Simulation summary

At the LAK on r2SCAN geometries level, an O atom (of a hydroxyl; neighbours Zn at 2.03 Å (which has 4 O), Zn at 2.04 Å (4 O), Zn at 2.09 Å (4 O); H at 1.003 Å; 1.0 Å from the defect) at interstitial H (charge +1; as a hydroxyl; nearest metals Zn at 2.3 Å, Zn at 2.4 Å, Zn at 2.4 Å, Zn at 2.6 Å and Zn at 2.6 Å) in amorphous In-Zn oxide (In:Zn = 1:3) (remark: such values missed their lab check; a learned potential made the glass) shows a quadrupole coupling C_Q of ¹⁷O of -4.22 MHz and a field-gradient asymmetry η of 0.38.
According to r2SCAN, an O atom (bonded to 2 In and 1 Ga at 1.80 to 2.14 Å) in amorphous indium gallium zinc oxide with an atomic ratio of In:Ga:Zn = 4:1:1 (pristine structure from quench run 4) (remark: such values missed their lab check; a learned potential made the glass) has a quadrupole coupling C_Q of ¹⁷O of 4.95 MHz and a field-gradient asymmetry η of 0.61.